InAlF6 in R-3, #148 | hybrid DFT (HSE06) | computed smallest direct gap: 7.86 eV | computed band gap with SOC: 7.75 eV